Q: What does PBE+rVV10L give for Sc2PBr3 (P4/mmm)?
A: The density of states within about 0.4 eV of the Fermi level is 0.337 states/eV per atom.

Task: estimate the PET-OMAD-S (machine-learned potential) result for tetragonal Al₄CuRh (100) (I422) (slab thickness = 9.1 Å).
Answer: surface energy 1.67 J/m²